{"compound": "orthorhombic BaPt3Al5", "space_group": "#63", "method": "DFT-r2SCAN", "electric field gradient asymmetry η at the barium nucleus": 0.46}
{"compound": "orthorhombic Y3AuO", "space_group": "#63", "method": "DFT-r2SCAN", "electric field gradient Vzz at Au [×10²¹ V/m²]": 32.5, "electric field gradient asymmetry η at the gold nucleus": 0.39, "unsigned quadrupole coupling constant (QCC) of Au [MHz]": 430, "frequency of the uppermost Au NQR line [MHz]": 220}
{"compound": "melt-quenched amorphous HfSiO4", "system": "substitutional Cr on the Hf site (Cr_Hf)", "method": "DFT-HSE06", "remark": "this method missed its lab check; a learned potential made the glass", "site-to-site standard deviation of the vertical transition level (+2 → +1) relative to the valence band maximum [eV]": 0.49, "site-to-site standard deviation of the vertical transition level (+1 → 0) relative to the valence band maximum [eV]": 0.48, "site-to-site standard deviation of the vertical transition level (0 → +1) relative to the valence band maximum [eV]": 0.27, "site-to-site standard deviation of the vertical transition level (0 → -1) relative to the valence band maximum [eV]": 0.60, "site-to-site standard deviation of the vertical transition level (-1 → 0) relative to the valence band maximum [eV]": 0.52, "site-to-site standard deviation of the vertical transition level (-2 → -1) relative to the valence band maximum [eV]": 0.79}
{"compound": "cubic diiron arsenide (Fe2As)", "space_group": "#216", "method": "r2SCAN+SOC", "As orbital moment for magnetization along [1 −1 1] [μB]": -0.002, "As orbital moment for magnetization along [110] [μB]": 0.002}
{"compound": "monoclinic rubidium tantalate", "space_group": "#12", "system": "substitutional W on the Ta site (W_Ta), site 4i at 0.26 0 0.7", "method": "r2SCAN with HSE06 band edges", "emission bandwidth at room temperature for hole capture by a center of charge 0 [eV]": 0.71}
{"compound": "Td-WTe2/ML BiOBr junction", "method": "r2SCAN+rVV10 with HSE06 band edges", "remark": "this method failed a lab check: a barrier's change between two contacts, against spectra", "n-type Schottky barrier height [eV]": -0.272}
{"compound": "trigonal Rb3CaHg2Cl9", "space_group": "#164", "method": "r2SCAN+rVV10", "electric field gradient Vzz at Hg [×10²¹ V/m²]": 0.00}
{"compound": "monoclinic La2TaMoN5", "space_group": "#4", "method": "DFT-r2SCAN", "11 component of the elastic stiffness tensor in Voigt notation [GPa]": 136, "12 component of the elastic stiffness tensor in Voigt notation [GPa]": 42.2}
{"compound": "La3Zn2Si2", "space_group": "C2/m", "method": "DFT-r2SCAN", "E_hull [meV atom⁻¹]": 45}
{"compound": "tetragonal BaMg2Sn2", "space_group": "#129", "system": "holes in the valence band", "method": "r2SCAN+SOC", "remark": "The undoped crystal's own electrons and holes change the coefficient by 10 μV/K or more up to 10²¹ per cm³ at 300 K, up to 10²¹ at 600 K and up to 10²¹ at 900 K, and the second set's often at heavier doping and lower temperature too. Those values, of which some even have their sign reversed, hang on the overlap, and on giving electrons and holes the same relaxation time. r2SCAN can close a real gap. HSE06 gives these bands no gap", "(PF/τ)_max (600 K) [×10¹⁰ W/(m K² s)]": 0.11}
{"compound": "tetragonal BaZnSbF", "space_group": "#129", "method": "GW (G₀W₀@HSE06)", "computed Eg (direct) [eV]": 0.53}
{"compound": "Th(NO3)2(OH)2·2H2O", "space_group": "C2/c", "system": "holes", "method": "HSE06+SOC", "remark": "The holes are so heavy that they may hop rather than move in bands, which the calculation assumes", "thermopower at 600 K for a doping level of 1e+18 cm⁻³ [uV/K]": 821, "thermopower at 600 K for a doping level of 1e+19 cm⁻³ [uV/K]": 623, "thermopower at 600 K for a doping level of 1e+20 cm⁻³ [uV/K]": 424, "thermopower at 600 K for a doping level of 1e+21 cm⁻³ [uV/K]": 223}
{"compound": "tetragonal FeCo2", "space_group": "#139", "method": "r2SCAN+SOC", "m_orb(Fe) for M ∥ c [μB]": 0.052, "Fe orbital moment for magnetization along the a axis [μB]": 0.052}
{"compound": "beta-La2WO6", "space_group": "#19", "system": "conduction-band electrons", "method": "r2SCAN+SOC", "remark": "The electrons are so heavy that they may hop rather than move in bands, which the calculation assumes", "(PF/τ)_max (300 K) [×10¹⁰ W/(m K² s)]": 2.7, "(PF/τ)_max (600 K) [×10¹⁰ W/(m K² s)]": 2.2}
{"compound": "In2Ti2O7", "space_group": "C2/m", "system": "Ti vacancy", "method": "r2SCAN with HSE06 band edges", "remark": "further charges may be stable", "number of unpaired electrons per defect of charge +4": 2}
{"compound": "Rb2WO4", "space_group": "C2/m", "system": "Ta on W's site, in the growth that favours it most", "method": "r2SCAN with HSE06 band edges", "remark": "further charges may be stable", "formation energy for EF in the middle of the band gap [eV]": 0.85}